crystal  symmetry  functional  result
MgCdTe2  Amm2  r2SCAN+rVV10  elastic constant (C44) 12.2 GPa; elastic constant (C55) 12.4 GPa; elastic constant (C66) 7.2 GPa
UHSeS  R3m  r2SCAN+rVV10 shifted to the HSE06 gap  refractive index at long wavelengths 3.12; electronic permittivity 9.72; refractive index at 589 nm 3.13; birefringence at long wavelengths 0.591; birefringence at 589 nm 0.192; onset of direct absorption at 1 per μm 1.90 eV
RbIrCdH6  P312  r2SCAN shifted to the HSE06 gap + spin-orbit coupling  refractive index at long wavelengths 1.90; electronic permittivity 3.63; refractive index at 589 nm 1.95; birefringence at long wavelengths 0.141; birefringence at 589 nm 0.165; Abbe number 25
C8H24Ge2InP  P-1  r2SCAN+rVV10  distance to the next valence band 0.23 eV